Simulation summary

## NaLa2TaO6 (space group P21/c, no. 14), +2% uniaxial strain parallel to [100]
r2SCAN meta-GGA results
lattice constant a: 5.806 Å
lattice parameter b: 5.931 Å
lattice parameter c: 9.910 Å
volumetric mass density: 6.864 g/cm3
nearest-neighbor distance averaged over all atoms: 2.106 Å
min. La–1NN distance: 2.386 Å

## Sc2SiGeO7 (space group Cm, no. 8)
EV93 results
remark: doubtful
m_h* (harmonic average over directions): 3.111 m0

## SrAg2O2 (space group P-3m1, no. 164)
HSE06 hybrid DFT results
remark: doubtful
theoretical minimum direct energy gap: 0.793 eV

## In3Al2P4Sb (space group R3m, no. 160)
PET-OMat-S (machine-learned potential) results
lowest ω_opt(Γ) (< 0 if imaginary): 29.30 1/cm